Compound	Symmetry	Functional	Result
LaAg	Pnma	DFT (r2SCAN)	formation energy -0.27 eV per atom
Ag3Au5S4	P1	hybrid DFT (HSE06)	theoretical least direct gap 0.93 eV